Calculated properties

Crystal & Space group & System & Theory & Remark & Result \\
\hline
atomic F on the Cu(100) surface & - & the most weakly bound atom of an adsorbed layer of 10.2 F atoms/nm² (6 per cell), with the others left on the surface, most stable site & rev-vdW-DF2 & - & vertical position of F above the clean surface's outermost atoms 1.28 Å; F–Cu NN distance 2.05 Å; d(F–F) to the nearest other atom of the adlayer 2.86 Å; net charge on fluorine (Bader partitioning) -0.66 e \\
Mg3CdTe4 & P-43m & Bi on Te's site, an ordered alloy & hybrid DFT (HSE06) & a charge may not be stable; not checked against measurements & highest stable defect charge state 3 e \\
O vacancy with added NH near the a-HfO2/a-In2O3 interface & - & 2.0 Å into the amorphous HfO2 from interface 1 & hybrid DFT (HSE06) & one site in one model; a metastable level; the passivant doesn't stay bonded at the defect; a nearby site is lower; a lower state of another sort isn't counted; includes a wider rearrangement of the stack; this method missed its lab check & Fermi level above the amorphous In2O3 VBM at which charge states +5 and +4 have equal formation energy 0.95 eV \\
reaction Ta((CH3)3CN)(HN(CH3)2)(N(CH3)2)(NH2)* → Ta((CH3)3CN)(N(CH3)2)(NH2)* + HN(CH3)2* on N-terminated ε-TaN(10-11) & - & - & harmonic transition-state theory on optB88-vdW//rev-vdW-DF2 & the same calculation in rev-vdW-DF2 missed its lab check on barriers & log10 k_f(200 °C) in s⁻¹ 8.4; log10 k_f(300 °C) in s⁻¹ 9.3; log10 k_f(400 °C) in s⁻¹ 10.0; log10 of the reverse rate constant in s⁻¹ at 300 °C, per site at unit coverages -3.7 \\
bare In0.5Ga0.5As(110) surface & - & surface As atom (bonded to H, 2 Ga and In; 0.6 Å below the adsorbate-free surface's top heavy atom) beside reacted HBr (split into Br (on In) and H (on As)), coverage 0.69 per nm² & PBEsol ΔSCF on r2SCAN+rVV10 geometries & its lab check passed, but had no case like this; the alloy is an ordered stand-in; other products may be lower & E_B(As 3d5/2) − E_B(substrate As 3d5/2) 0.63 eV \\
reactant complex for gas-phase abstraction from Zn(CH3)2 by atomic chlorine to give Zn(CH2)(CH3) and HCl & - & doublet & ωB97M-V//ωB97X-D3(BJ) & not checked against measurements & H(298 K) − ΣH(free reactants, 298 K) -163.3 kJ/mol \\
gas-phase product complex V(N(CH3)2)Cl3·Al(N(CH3)2)2Cl from the ligand exchange VCl4 + Al(N(CH3)2)3 & - & doublet & ωB97M-V//ωB97X-D3(BJ) & not checked against measurements & H(298 K) − ΣH(free reactants, 298 K) -254.9 kJ/mol \\
ordered Hf0.5Zr0.5O2 & Pc & Ta–N defect pair (Ta_Hf–N_O), polar orthorhombic phase, Hf and Zr in alternate (001) planes, charge -1, spin 1/2, on the O site with 2 Hf and 2 Zr at a mean 2.19 Å, about C1 symmetry, nucleus: Zr with 6 O at 2.07 to 2.28 Å and 1 N at 2.09 Å, 3.42 Å from the atom with the most spin & r2SCAN on HSE06 geometries & not checked against measurements & ⁹¹Zr nuclear quadrupole coupling constant (NQCC) 27.7 MHz \\
C6H6* → cyclo[CCHCHCHCHCH]* + H* on the Ir(100) surface & - & - & optB88-vdW//rev-vdW-DF2 & not checked against measurements & surface reaction energy ΔE, each adsorbate in its own cell 0.72 eV \\
diamond cubic Si & Fd-3m & Ni on Si's site & DD-RSH-CAM & this method missed its lab check & highest stable defect charge state 1 e \\
ZrN & Fm-3m & under a constant hydrostatic tension of 2 GPa, in shear on (110) along [1-10], other stresses relaxed, stress and strain counted from the hydrostatic state & DFT (r2SCAN) & past the first instability in r2SCAN & d(Zr–N) of the most stretched bond at shear strain γ = 14% 2.503 Å; d(Zr–N) of the most stretched bond at shear strain γ = 17.5% 2.568 Å; d(Zr–N) of the most stretched bond at shear strain γ = 21% 2.636 Å; d(Zr–N) of the most stretched bond at shear strain γ = 24.5% 2.705 Å \\
SiO2(101) (α-cristobalite) with a surface hydroxyl density of 4.9 nm⁻² in the form of single silanols & - & etch step (*O)3SiF + HF(g) + HF(g) → (*O)2SiF2 + *OH + HF(g) (HF breaking the Si-O back bond, with a second HF as the proton's relay), 1.63 nm² cell & HSE06-D3(BJ)//r2SCAN+rVV10 & not checked against measurements & ΔE_co-ads of the two molecules prior to reaction (negative means binding) -1.22 eV; energy change of reaction, separated reactants to products after desorption 0.23 eV; ΔE_rxn (separated reactants → separated products, most favourable site found) -0.32 eV; reaction energy from the separated reactants to the adsorbed products, before desorption -0.13 eV \\
indium gallium oxide (amorphous, 3 In per 1 Ga) & - & O atom (bonded to 3 In; 2.65 Å from the defect) at interstitial H (charge -1; as a hydroxyl; nearest metals In at 2.3 Å, In at 2.4 Å, In at 2.7 Å, In at 2.9 Å and In at 2.9 Å) & LAK on r2SCAN geometries & such values missed their lab check; a learned potential made the glass; metals trap two of the electrons, and in HSE06 such forms are almost never as stable as charge +1 & C_Q(¹⁷O) 3.34 MHz \\
clean cobalt (0001) surface & - & ordered monolayer of the sulfonic acid C10H5F17O3S (R-SO3H → RSO3* + ½ H2, R = 1H,1H,2H,2H-perfluorodecyl), 3.17 molecules per nm², 1 per cell & optB88-vdW on rev-vdW-DF2 geometries & not checked against measurements; noisy by about 0.05 eV & Φ_bare 5.24 eV \\
Ni2Al3 & P-3m1 & V on Al's site, the lowest of the inequivalent sites & optB86b-vdW on r2SCAN geometries & - & magnetic moment on the V atom 0 μ_B \\
hexagonal La2O3 & - & O–Zr defect pair (O_i–Zr_La), charge +2, spin 1/2, about C1 symmetry, nucleus: O with 1 O at 1.33 Å, 1 Zr at 2.33 Å and 3 La at 2.57 to 2.97 Å, part of the defect and with the most spin & hybrid DFT (HSE06) & the sign means little, as η is near 1 & oxygen-17 quadrupole coupling constant (QCC) 14.5 MHz; η 0.91 \\
bare amorphous HfO2 surface & - & etch step *Hf + *OH + HF(g) → *Hf-F + H2O(g) (HF turning OH into H2O; once the site has reacted with 1 HF), 1.19 nm² cell & HSE06-D3(BJ)//r2SCAN+rVV10 & not checked against measurements; a higher saddle may lie on the way; one patch of a glass that a learned potential made & effective barrier including desorption, defined as the largest rise from any state to a later state 0.51 eV \\
bare w-ZnO(10-10) & - & ordered monolayer of the thiol C6H5F9S (R-SH → RS* + H*, R = 1H,1H,2H,2H-perfluorohexyl, H* on a surface anion), 2.98 molecules per nm², 1 per cell & rev-vdW-DF2 & this kind of calculation missed its lab check & ML thickness (top atom of uncoated substrate to top atom of film, leaving out H) 8.2 Å \\
NbAs & I41md & freestanding 1.13-nm-thick (112)-oriented thin film, 10 atomic layers, unlike faces with the top one Nb-terminated, with 3.2 F atoms/nm² adsorbed in an ordered layer on the top face & RPBE on rescaled r2SCAN geometries & this method missed its lab check on elements' work functions & (Φ_top + Φ_bottom)/2 4.27 eV \\
wurtzite GaN alloyed with Zn and W at 25% and 8.33% of the cation sites, respectively & - & stress-free, one quasi-random Ga32Zn12W4N48 cell, lowest unconstrained path found for polarization reversal in 48 formula units & HSE06 on r2SCAN+rVV10 geometries & not checked against measurements & switching barrier E_b 95.6 meV per formula unit \\
ZnO (P63mc) with Y on 1.39% of the Zn sites (5.9×10²⁰ cm⁻³) & - & periodic array of neutral dopants, at the undoped r2SCAN lattice, no spin-orbit coupling & TASK on r2SCAN geometries & not checked against measurements & dopant scattering strength for electrons 0.54 eV from the band edge at scattering vector 0.40 Å⁻¹, as rms matrix element times cell volume 42 eV Å³ \\
gallium zinc oxide (amorphous, 5 Ga per 1 Zn) & - & O atom (neighbours Ga at 1.82 Å (which has 4 O), Ga at 1.85 Å (4 O), Zn at 2.08 Å (4 O)), defect-free, quenched sample 7, 1 eV broadening, energy scale calibrated to ZnO's measured peak & LAK with a full core hole on r2SCAN geometries & not checked against measurements; a learned potential made the glass & O K-edge absorption cross section at the 1st of 2 peaks 1.36 Mb; O K-edge XAS intensity at the top of peak 2 of 2 (as a cross section) 0.34 Mb \\
In solute atom at a CSL interface of Mo(110) and Ru(0001) & - & substituting on the most compressed Mo site, one solute atom per 1.05 nm², matched at 15:16 surface cells, rotated by 24.7°, Ru strained by 3% and 0.9% & DFT (r2SCAN) & not checked against measurements; an idealized interface, with no sites tried inside the Ru & ΔE_seg (bulk Mo substitutional reference, negative = exothermic segregation) -0.25 eV \\
beta-Si3N4 & - & Si–Al defect pair (Si_N–Al_Si), on the N site with 3 Si neighbours at a mean 1.73 Å, net spin 0 μB at charge +2 and 1 μB at charge +1 & DFT (r2SCAN) & it has rearranged away from the named sites; one charge is never the lowest (negative U) & ΔQ (+2/+1) 4.43 amu^½ Å; largest atom displacement on changing charge state, +2/+1 0.55 Å \\
the reaction SiH4* → SiH3* + H* on Mo(321) precovered with 7.2 Cl per nm² & - & 1.11 nm² cell & harmonic transition-state theory on optB88-vdW//rev-vdW-DF2 & the same calculation in rev-vdW-DF2 missed its lab check on clean surfaces' barriers & log10 of the reverse rate constant in s⁻¹ at 300 °C, per site at unit coverages 0.8; log10(s_r) at 300 °C, with s_r the reactive sticking coefficient without blocking by the layer 0.0 \\
α-Al2O3 & R-3c & H–Y defect pair (H_i–Y_Al), charge 0, spin 1/2, about C1 symmetry, nucleus: H with 2 Al at 1.91 to 2.00 Å and 6 O at 2.00 to 2.11 Å, part of the defect and with the most spin & PBEsol on HSE06 geometries & this charge is never the stable one & ¹H isotropic hyperfine coupling constant 1272 MHz; ¹H dipolar hyperfine coupling T (A∥ = a_iso + 2T) 7.35 MHz; Voronoi spin population of the atom 0.613 electrons \\
bare TiN(100) surface & - & surface Ti atom (bonded to 5 N, and to C of the adsorbate; 0.1 Å below the adsorbate-free surface's top heavy atom; one of 2 alike) beside intact adsorbed BMe3, coverage 0.86 per nm² & RPBE ΔSCF on r2SCAN+rVV10 geometries & its lab check passed, but had no case like this & E_B(Ti 2p3/2) − E_B(substrate Ti 2p3/2) 0.04 eV \\
Cu in place of Co at the Σ9 (CSL) (221)[1-10] symmetric tilt GB of fluorite CoSi2 & - & substituting for Co 1.4 Å from the boundary plane, one solute atom per 1.27 nm² & DFT (r2SCAN) & not checked against measurements & ΔE_seg from a substitutional site in bulk CoSi2 (negative = attractive) 0.09 eV \\
(Ba, Ta) co-doped monoclinic ZrO2 (P21/c) with 3.12% Ba and 6.25% Ta on the cation sites & - & stress-free, one quasi-random Zr29Ta2BaO64 cell & HSE06 on r2SCAN+rVV10 geometries & not checked against measurements & theoretical bandgap (counting any defect levels) 4.85 eV \\
amorphous-phase Rh50Ti50 & - & melt-quenched & r2SCAN on PBEsol geometries & a learned potential made the glass & approximate Rh contribution to the projected density of states at the Fermi level 38 %; approximate Ti contribution to the projected density of states at the Fermi level 62 % \\
cubic Sc2O3 & Ia-3 & Pd on Sc's site, on the 8a site with 6 O neighbours at a mean 2.12 Å & DD-RSH-CAM & a further charge may be stable & highest stable defect charge state 1 e; lower limit of the stable charge states -3 e \\
Cl-terminated Ge(100)-(2×1) (one Cl per dimer atom) & - & recoil ejection of GeCl from the surface, kick 50° from the outward normal at a random open azimuth to the group GeCl as a whole, which has 3 Ge-Ge bonds to the surface and whose Ge lies 2.03 Å below the highest atom, 1.28 nm² cell at 0 K, one trajectory after a recoil of 10.4 eV & r2SCAN molecular dynamics & - & ΔE_pot(t = 148.96 fs) 4.19 eV; ΔE_pot(t = 174.03 fs) 4.73 eV; ΔE_pot(t = 203.47 fs) 5.29 eV; ΔE_pot(t = 243.37 fs) 4.89 eV; ΔE_pot(t = 288.73 fs) 5.34 eV \\